La₃Ru₂Sn₃ (C2/m) by HSE06 hybrid DFT => volume 25.9 Å³ per atom
C₃H₉ClPb (P2₁/m), under 4 GPa by HSE06+D3 => volume 9.3 Å³ per atom
Mn₂CuIn₃ (P4/mmm) by SOGGA => volume 16.3 Å³ per atom
Pd₄Co₅ (I4/mmm), spin-polarized, FM by r2SCAN meta-GGA => volume 12.9 Å³ per atom
V5Pd (C2/m), -2.25% biaxial strain in the (001) plane by HSE06 hybrid DFT => volume 12.9 Å³ per atom
Al₅InN₆ (P2/m) by PET-MAD-S 1.6 (machine-learned potential) => volume 9.0 Å³ per atom
MnRh₂Ga (Fm3̄m), parallel spin configuration by DFT-LDA => volume 13.0 Å³ per atom
LiMgFeO₃ (Imm2) by r2SCAN meta-GGA => volume 9.0 Å³ per atom
ordered Mg₀.₂₅Cd₀.₂₅Hg₀.₅S (R3m) by DFT (PBEsol) => volume 24.6 Å³ per atom
NbW₂MoS₈ (P3m1), +1.2% uniaxial strain parallel to [11̄00] by r2SCAN+rVV10 => volume 18.6 Å³ per atom
C₆H₈FNTe₂ (P4₁) by r2SCAN+D3(BJ) => volume 11.5 Å³ per atom
BaIn6Pb2 (P4/mmm) by optPBE-vdW => volume 32.2 Å³ per atom